Computed values

| Formula | Space group | System | Method | Remark | Result |
|---|---|---|---|---|---|
| wurtzite AlN | P63mc | Be on Al's site next to Mg on Al's site, charge -1, spin 1/2, about Cs symmetry, nucleus: N with 3 Al at 1.84 to 1.87 Å and 1 Mg at 2.01 Å, 3.38 Å from the atom with the most spin, mean of 2 alike | r²SCAN on HSE06 geometries | in a test radical the isotropic part was over 25% off the all-electron value | isotropic hyperfine parameter A_iso of ¹⁴N 2.11 MHz; nitrogen-14 anisotropic hyperfine parameter (A∥ − a)/2 1.73 MHz |
| BN | F-43m | B on N's site, charge -1, spin 1/2, about C3v symmetry, nucleus: N with 4 B at 1.54 to 1.59 Å, 2.51 Å from the atom with the most spin, mean of 3 alike | DD-PBE0 on HSE06 geometries | - | isotropic hyperfine parameter A_iso of ¹⁴N 9.52 MHz; nitrogen-14 anisotropic hyperfine parameter (A∥ − a)/2 2.14 MHz; e²Qq/h (¹⁴N) -0.21 MHz; Voronoi atomic spin population ρ 0.036 electrons |
| wurtzite GaN | - | O(N)-V(N) pair, charge +1, spin 1/2, about Cs symmetry, nucleus: N with 4 Ga at 1.94 to 1.95 Å, 3.73 Å from the atom with the most spin, mean of 2 alike | PBEsol on HSE06 geometries | - | isotropic hyperfine parameter A_iso of ¹⁴N 13.0 MHz; nitrogen-14 anisotropic hyperfine parameter (A∥ − a)/2 1.29 MHz; e²Qq/h (¹⁴N) 0.40 MHz; Voronoi atomic spin population ρ 0.030 electrons |